DFT results

Compound & Symmetry & Case & Theory & Result \\
\hline
O32 Si7 Sr16 Zr1 & P1, #1 & spin polarisation off & r²SCAN0 & density 4.60 g/cm^3 \\
Mo1 V1 & Cmmm, #65 & - & DFT-r2SCAN & density 8.47 g/cm^3; decomposition energy (negative if stable) 27 meV/atom; cohesive energy of the solid 5.25 eV atom⁻¹; DOS(E_F) 0.82 per eV per atom \\